Calculated properties

When oxygen vacancy in amorphous In–Ga–Zn–O (In:Ga:Zn = 3:2:1) (174-atom supercell, sample 4, EF at the CBM, referenced to ½O2) is calculated with HSE06 (relaxed in HSE06) (remark: a learned potential made the glass; not checked against measurements), the formation energy at the most stable site in charge state +2 is 1.75 eV and the formation energy at the most stable site in charge state 0 is 2.56 eV. When interstitial hydrogen in amorphous indium gallium zinc oxide (In:Ga:Zn = 10:1:1) (177-atom supercell, sample 5, EF at the CBM, referenced to ½H2) is calculated with HISS (remark: a learned potential made the glass; not checked against measurements; includes a lasting rearrangement of the glass), the minimum E_form over sites (q = -1, hydroxyl next to 2 trapped electrons) is -0.03 eV. When interstitial hydrogen in amorphous indium gallium zinc oxide (In:Ga:Zn = 2:1:1) (171-atom supercell, sample 1, EF at the CBM, referenced to ½H2) is calculated with DD-PBE0 (remark: a learned potential made the glass; not checked against measurements; includes a lasting rearrangement of the glass), the minimum E_form over sites (q = -1, hydroxyl next to 2 trapped electrons) is -0.31 eV. When an O vacancy in amorphous In-Zn oxide (In:Zn = 5:1) (174-atom sample no. 3, Fermi level at the conduction band minimum, against ½O2) is calculated with r²SCAN (remark: a learned potential made the glass; not checked against measurements; corrected for the glass's own relaxation), the formation energy at the most stable site in charge state +2 is 0.93 eV and the formation energy at the most stable site in charge state 0 is 2.51 eV. When H interstitial in amorphous Ga-Zn-O (Ga:Zn = 5:1) (174-atom supercell, sample 5, EF at the CBM, referenced to ½H2) is calculated with DD-PBE0 (remark: a learned potential made the glass; not checked against measurements), the formation energy at the most stable site in charge state +1 is 0.37 eV, the lowest formation energy over sites at charge -1, considering only hydride configurations at -1 is -0.57 eV and the minimum E_form over sites (q = -1, hydroxyl next to 2 trapped electrons) is -0.70 eV. We ran HSE on amorphous Ga2O3 containing an H_i defect (180-atom supercell, sample 5, EF at the CBM, referenced to ½H2) (remark: a learned potential made the glass; not checked against measurements; includes a lasting rearrangement of the glass) and found that its minimum E_form over sites (q = -1, hydroxyl next to 2 trapped electrons) is -0.61 eV. We ran HSE on oxygen vacancy in amorphous In–Ga–O (In:Ga = 1:2) (180-atom supercell, sample 8, EF at the CBM, referenced to ½O2) (remark: a learned potential made the glass; not checked against measurements) and found that its formation energy at the most stable site in charge state 0 is 2.38 eV. We ran HSE06 (relaxed in HSE06) on H interstitial in amorphous Ga-Zn-O (Ga:Zn = 1:1) (162-atom supercell, sample 6, EF at the CBM, referenced to ½H2) (remark: a learned potential made the glass; not checked against measurements; includes a lasting rearrangement of the glass) and found that its minimum E_form over sites (q = -1, hydroxyl next to 2 trapped electrons) is 0.17 eV. When interstitial H in amorphous In-Ga-Zn oxide (In:Ga:Zn = 1:3:2) (168-atom sample no. 8, Fermi level at the conduction band minimum, against ½H2) is calculated with DD-PBE0 (remark: a learned potential made the glass; not checked against measurements; includes a lasting rearrangement of the glass), the minimum E_form over sites (q = -1, hydroxyl next to 2 trapped electrons) is -1.11 eV. When amorphous In2O3 containing an H_i defect (180-atom supercell, sample 7, EF at the CBM, referenced to ½H2) is calculated with DD-PBE0 (remark: a learned potential made the glass; not checked against measurements), the lowest formation energy over sites at charge -1, considering only hydride configurations at -1 is 0.95 eV. When interstitial hydrogen in amorphous indium gallium zinc oxide (In:Ga:Zn = 5:1:3) (168-atom supercell, sample 1, EF at the CBM, referenced to ½H2) is calculated with HISS (remark: a learned potential made the glass; not checked against measurements), the formation energy at the most stable site in charge state +1 is -1.05 eV, the lowest formation energy over sites at charge -1, considering only hydride configurations at -1 is 0.27 eV and the minimum E_form over sites (q = -1, hydroxyl next to 2 trapped electrons) is 0.40 eV. We ran DD-PBE0 on interstitial hydrogen in amorphous indium gallium zinc oxide (In:Ga:Zn = 2:1:3) (162-atom supercell, sample 7, EF at the CBM, referenced to ½H2) (remark: a learned potential made the glass; not checked against measurements; includes a lasting rearrangement of the glass) and found that its minimum E_form over sites (q = -1, hydroxyl next to 2 trapped electrons) is -1.00 eV. When interstitial H in amorphous In-Ga-Zn oxide (In:Ga:Zn = 1:1:2) (162-atom sample no. 8, Fermi level at the conduction band minimum, against ½H2) is calculated with HSE06 (relaxed in HSE06) (remark: a learned potential made the glass; not checked against measurements; includes a lasting rearrangement of the glass), the minimum E_form over sites (q = -1, hydroxyl next to 2 trapped electrons) is -0.25 eV. When oxygen vacancy in amorphous In–Ga–Zn–O (In:Ga:Zn = 2:3:1) (mean over samples, Fermi level at the conduction band minimum, against ½O2) is calculated with DD-PBE0 (remark: a learned potential made the glass; not checked against measurements), the formation energy at the most stable site in charge state +2 is 2.98 eV and the formation energy at the most stable site in charge state 0 is 2.51 eV. We ran HSE06 (relaxed in HSE06) on low-density amorphous InGaZnO4 (mass density 5.53 g/cm³) containing an H_i defect (168-atom supercell, sample 3, EF at the CBM, referenced to ½H2) (remark: a learned potential made the glass; not checked against measurements) and found that its formation energy at the most stable site in charge state +1 is -0.86 eV and its lowest formation energy over sites at charge -1, considering only hydride configurations at -1 is 0.54 eV. We ran HSE06 (relaxed in HSE06) on interstitial H in amorphous Ga-Zn oxide (Ga:Zn = 2:1) (168-atom sample no. 4, Fermi level at the conduction band minimum, against ½H2) (remark: a learned potential made the glass; not checked against measurements; includes a lasting rearrangement of the glass) and found that its minimum E_form over sites (q = -1, hydroxyl next to 2 trapped electrons) is 0.01 eV. When interstitial hydrogen in amorphous indium gallium zinc oxide (In:Ga:Zn = 2:1:2) (161-atom supercell, sample 4, EF at the CBM, referenced to ½H2) is calculated with HSE06 (relaxed in HSE06) (remark: a learned potential made the glass; not checked against measurements), the lowest formation energy over sites at charge -1, considering only hydride configurations at -1 is 0.82 eV. When oxygen vacancy in amorphous In–Ga–Zn–O (In:Ga:Zn = 1:1:4) (156-atom supercell, sample 5, EF at the CBM, referenced to ½O2) is calculated with HSE (remark: a learned potential made the glass; not checked against measurements), the formation energy at the most stable site in charge state 0 is 2.50 eV. When an O vacancy in amorphous In-Ga-Zn oxide (In:Ga:Zn = 5:1:6) (162-atom sample no. 3, Fermi level at the conduction band minimum, against ½O2) is calculated with HSE (remark: a learned potential made the glass; not checked against measurements), the formation energy at the most stable site in charge state +2 is 1.46 eV and the formation energy at the most stable site in charge state 0 is 2.37 eV. We ran HSE06 (relaxed in HSE06) on interstitial H in amorphous In-Zn oxide (In:Zn = 1:2) (156-atom sample no. 2, Fermi level at the conduction band minimum, against ½H2) (remark: a learned potential made the glass; not checked against measurements; corrected for the glass's own relaxation) and found that its formation energy at the most stable site in charge state +1 is -1.49 eV. We ran HISS on oxygen vacancy in amorphous In–Ga–O (In:Ga = 1:5) (180-atom supercell, sample 1, EF at the CBM, referenced to ½O2) (remark: a learned potential made the glass; not checked against measurements) and found that its formation energy at the most stable site in charge state +2 is 3.92 eV and its formation energy at the most stable site in charge state 0 is 3.42 eV. We ran r²SCAN on H interstitial in amorphous In-Zn-O (In:Zn = 2:1) (168-atom supercell, sample 8, EF at the CBM, referenced to ½H2) (remark: a learned potential made the glass; not checked against measurements; the trap may ionise in a larger cell) and found that its minimum E_form over sites (q = -1, hydroxyl next to 2 trapped electrons) is 0.54 eV. We ran HSE06 (relaxed in HSE06) on interstitial H in amorphous In-Ga oxide (In:Ga = 3:1) (mean over samples, Fermi level at the conduction band minimum, against ½H2) (remark: a learned potential made the glass; not checked against measurements) and found that its formation energy at the most stable site in charge state +1 is -1.31 eV and its lowest formation energy over sites at charge -1, considering only hydride configurations at -1 is 0.98 eV. When interstitial H in amorphous In-Sn-Zn oxide (In:Sn:Zn = 3:1:2) (145-atom sample no. 1, Fermi level at the conduction band minimum, against ½H2) is calculated with HSE (remark: a learned potential made the glass; not checked against measurements; includes a lasting rearrangement of the glass), the minimum E_form over sites (q = -1, hydroxyl next to 2 trapped electrons) is -0.04 eV. When interstitial hydrogen in amorphous indium gallium zinc oxide (In:Ga:Zn = 4:2:3) (168-atom supercell, sample 1, EF at the CBM, referenced to ½H2) is calculated with HISS (remark: a learned potential made the glass; not checked against measurements), the formation energy at the most stable site in charge state +1 is -0.96 eV, the lowest formation energy over sites at charge -1, considering only hydride configurations at -1 is 0.61 eV and the minimum E_form over sites (q = -1, hydroxyl next to 2 trapped electrons) is 0.60 eV. We ran HISS on interstitial hydrogen in amorphous indium gallium zinc oxide (In:Ga:Zn = 3:1:1) (168-atom supercell, sample 6, EF at the CBM, referenced to ½H2) (remark: a learned potential made the glass; not checked against measurements) and found that its formation energy at the most stable site in charge state +1 is -0.70 eV, its lowest formation energy over sites at charge -1, considering only hydride configurations at -1 is 0.71 eV and its minimum E_form over sites (q = -1, hydroxyl next to 2 trapped electrons) is -0.24 eV. We ran HSE on oxygen vacancy in amorphous Ga–Zn–O (Ga:Zn = 1:2) (156-atom supercell, sample 2, EF at the CBM, referenced to ½O2) (remark: a learned potential made the glass; not checked against measurements) and found that its formation energy at the most stable site in charge state +2 is 2.70 eV. We ran HISS on interstitial H in amorphous In-Ga-Zn oxide (In:Ga:Zn = 1:4:1) (174-atom sample no. 8, Fermi level at the conduction band minimum, against ½H2) (remark: a learned potential made the glass; not checked against measurements; includes a lasting rearrangement of the glass) and found that its minimum E_form over sites (q = -1, hydroxyl next to 2 trapped electrons) is -0.62 eV. When oxygen vacancy in amorphous In–Ga–Zn–O (In:Ga:Zn = 1:2:1) (171-atom supercell, sample 2, EF at the CBM, referenced to ½O2) is calculated with HSE06 (relaxed in HSE06) (remark: a learned potential made the glass; not checked against measurements; corrected for the glass's own relaxation), the formation energy at the most stable site in charge state +2 is 2.18 eV. We ran HSE on H interstitial in amorphous In-Zn-O (In:Zn = 1:3) (153-atom supercell, sample 3, EF at the CBM, referenced to ½H2) (remark: a learned potential made the glass; not checked against measurements) and found that its formation energy at the most stable site in charge state +1 is -1.67 eV and its lowest formation energy over sites at charge -1, considering only hydride configurations at -1 is 0.94 eV. When oxygen vacancy in amorphous In–Ga–O (In:Ga = 2:1) (180-atom supercell, sample 5, EF at the CBM, referenced to ½O2) is calculated with DD-PBE0 (remark: a learned potential made the glass; not checked against measurements), the formation energy at the most stable site in charge state 0 is 2.15 eV. We ran HISS on oxygen vacancy in amorphous In–Ga–Zn–O (In:Ga:Zn = 4:1:1) (174-atom supercell, sample 4, EF at the CBM, referenced to ½O2) (remark: a learned potential made the glass; not checked against measurements) and found that its formation energy at the most stable site in charge state 0 is 2.88 eV.